Computed values

| Compound | System | Theory | Remark | log10 of the reactive uptake coefficient at 300 °C, excluding site blocking by the layer |
|---|---|---|---|---|
| CH3CH2OH(ads) → CH2CH2OH(ads) + H(ads) on chd-precovered (1.9 nm⁻²) Ru(0001) | 1.59 nm² cell, chd: 1,3-cyclohexadiene | harmonic transition-state theory on rev-vdW-DF2 | this method missed its lab check on clean surfaces' barriers; any barrier to entering the layer is left out | -4.5 |